Compound	Symmetry	Method	Result
C7H15F6N2O2P	P21	r2SCAN+rVV10	d_NN(H–O) 0.97 Å; d_NN(H–N) 1.02 Å; d_NN(C–H) 1.09 Å; d_NN(C–N) 1.27 Å; d_NN(C–O) 1.34 Å; d_NN(P–F) 1.60 Å
FrAuSn2	Cmcm, orthorhombic	r2SCAN meta-GGA	resistivity–mean free path product along the worst axis 680 ×10⁻¹⁶ Ω m²
TaVRuGa	F-43m, cubic	r2SCAN meta-GGA	electronic density of states at the Fermi level N(E_F) 0.11 per eV per atom
Fr2KAmF6	Fm-3m, cubic	r2SCAN meta-GGA	number of electrons in occupied 3p states per K atom 6.0; occupied K 3p band center relative to the valence band maximum -12.91 eV; number of electrons in occupied 6d states per Am atom 1.0; occupied Am 6d band center relative to the valence band maximum -5.54 eV; number of electrons in occupied 5f states per Am atom 6.2; occupied Am 5f band center relative to the valence band maximum -0.51 eV